Computed values

- BaSc2ZrO6 (R32): r2SCAN meta-GGA cell volume per atom 13 Å^3/atom